Compound & Space group & System & Functional & Remark & Result \\
\hline
amorphous SiO$_2$ slab bearing 4.1 OH per square nanometer of surface & - & band of the O-H stretch of OH bonded to Si (2 modes per cell) at the reacting site before the step O-H* + HfCl4 → O-HfCl3* + HCl, A$_{cell}$ = 1.5 nm² & rev-vdW-DF2 & not checked against measurements; one small patch, and a learned potential made the glass & infrared intensity (per cell, field normal to the surface) 100 km/mol \\
amorphous phase of In-Ga-Zn-O with 2:1:2 cation stoichiometry & - & O atom (bonded to 4 In; 3.62 Å from the defect) at an O vacancy (charge +2; the missing O was bonded to 2 In and 2 Zn; nearest metals Zn at 1.8 Å, In at 2.3 Å, Zn at 2.9 Å, In at 2.9 Å and Zn at 3.2 Å) & HSE06 on r²SCAN geometries & such values missed their lab check; a learned potential made the glass & quadrupole coupling C_Q of ¹⁷O -2.36 MHz \\
amorphous SiO2 with one OH group to six Si (modelled as Si36O75H6) & - & reaction Si-OH + HCl → Si-Cl + H2O of one molecule with one Si-OH bond, at one 1.62 Å bond picked as typical, with the attacked Si bonded to 4 O, and the leaving O to 1 H and 1 Si at an angle of 122° to the bond & transition-state theory on r²SCAN+rVV10 & not checked against measurements; the glass is a bond-switching model; leaves out any barrier to the bond's final parting; no tunnelling or back reaction & log10 of the prefactor in s⁻¹ (including the zero-point term, 25 °C) 10.4; log10 of the rate constant in s⁻¹ (once the molecule is beside the bond, 400 °C) 0.8; log10 of the rate per bond in s⁻¹ (in equilibrium with the gas at 1 bar, 400 °C) -3.3; log10 of the prefactor in s⁻¹ (including the zero-point term, 400 °C) 10.9; log10 of the rate constant in s⁻¹ (once the molecule is beside the bond, 900 °C) 5.2; log10 of the rate per bond in s⁻¹ (in equilibrium with the gas at 1 bar, 900 °C) 0.1 \\
gas-phase ligand exchange Ir(EtCp)(chd) + AlCl3 → Ir(chd)Cl + Al(EtCp)Cl2 & - & chd: 1,3-cyclohexadiene & PW6B95-D3(BJ)//ωB97X-D3(BJ) & not checked against measurements & transition-state enthalpy at 298 K (relative to the separated reactants, singlet path, step 1 of 2) -4.6 kJ/mol \\
polar orthorhombic (Pca21) HfO2 & - & (011) film at -3% biaxial strain, uniform polarization reversal with the polar and spacer layers swapping roles & r²SCAN+rVV10 & - & volume per cation site (at the transition state) 32.24 Å³; theoretical band gap (at the transition state) 5.2 eV \\
clean ruthenium (0001) surface & - & reaction Ru(EtCp)2 → C14H17Ru* + H* (by C-H scission; Ru(EtCp)2 = bis(ethylcyclopentadienyl)ruthenium), slab cell with a surface area of 1.01 nm² & RPBE//r²SCAN+rVV10 & r2SCAN+rVV10 missed its lab check on barriers; a higher saddle may lie on the way; crowded by its periodic images & transition-state energy (relative to the separated reactants) 1.49 eV \\
thermally activated atomic layer deposition of Ni$_2$Si via a Ni(PF$_3$)$_4$–SiH$_3$Cl pulse sequence on (100)-oriented, nickel-terminated δ-Ni$_2$Si (unit cell with b < a < c) & - & doses: 10 Pa for 2 s then 100 Pa for 10 s, with 5 s purges & a mean-field microkinetic model on rev-vdW-DF2 (worse than guessing on published processes) & this model missed its lab check; growth from the precursor alone may be false; saturation is unsure, as dense layers rebuild the surface; unlimited, CVD-like growth from an endless supply of gas, off the film's composition, with solid Ni12P5 favoured; not yet steady & net Ni growth per cycle (100 °C) 0.22 atoms/nm²; net Si growth per cycle (100 °C) 0.00 atoms/nm²; net Ni growth per cycle (200 °C) 0.39 atoms/nm²; net Si growth per cycle (200 °C) 0.031 atoms/nm² \\
clean TiN(100) & - & surface N atom (bonded to 5 Ti, and to Si of the adsorbate; level with the adsorbate-free surface's top heavy atom) beside intact adsorbed trisilylamine, adsorbate coverage of 0.86 per nm² & r²SCAN ΔSCF on r²SCAN+rVV10 geometries & its lab check passed, but had no case like this; at best metastable, as a reacted form is lower & core-level N 1s binding energy (from the Fermi level, calibrated to one measured line) 397.49 eV; core-level N 1s binding-energy shift (relative to the substrate's own line) 0.28 eV; initial-state part of the N 1s shift (relative to the substrate's own line) -0.01 eV; final-state (screening) part of the N 1s shift (relative to the substrate's own line) 0.29 eV \\
zinc-blende CdS & F-43m & point defect C$_\text{i}$, using elemental reference phases for the atomic chemical potentials & r²SCAN with HSE06 band edges & a lower state may be missing; not checked against measurements & formation energy with Fermi level in mid gap 4.66 eV; most stable charge with Fermi level in mid gap 1 e \\
the aqueous cleavage of the Si-C bond of Si(OH)3-CH3 (a cluster model of a low-k organosilicate) by HF with H3O⁺ & - & 3 further explicit waters, etchant at 1 mol/L, its parts already together, associative path & r²SCAN-D4/SMD//B3LYP-D4 & this method missed its lab check; the change with temperature is unreliable & log10 of the Eyring rate per bond in s⁻¹ (80 °C, 1 mol/L of preassociated etchant) -9.9 \\
a 4-layer stack of MoSe2 in AbA CaC AbA BcB stacking & - & sites lettered from the bottom, anions in capitals & r²SCAN+rVV10 & not checked against measurements & mean electrostatic potential at layer 2's atoms minus layer 1's (from the bottom) 53.8 mV; electron transfer upward from layer 1 to layer 2 -1.58 ×10¹² cm⁻²; mean electrostatic potential at layer 3's atoms minus layer 2's (from the bottom) -48.1 mV; electron transfer upward from layer 2 to layer 3 1.53 ×10¹² cm⁻²; mean electrostatic potential at layer 4's atoms minus layer 3's (from the bottom) -55.4 mV; electron transfer upward from layer 3 to layer 4 1.56 ×10¹² cm⁻² \\
gaseous AlCl & - & N$_2$ bath gas at 100 Pa, reactant at 10 Pa & unimolecular rate theory on CCSD(T)//PBE0-D3(BJ) & the same calculation in ωB97M-V missed its lab check on main-group rates & log10 of an upper bound on the total one-step unimolecular decomposition rate in s⁻¹ (100 °C) -62.0; log10 of an upper bound on the total one-step unimolecular decomposition rate in s⁻¹ (200 °C) -47.5; log10 of an upper bound on the total one-step unimolecular decomposition rate in s⁻¹ (300 °C) -38.0; log10 of an upper bound on the total one-step unimolecular decomposition rate in s⁻¹ (400 °C) -31.4 \\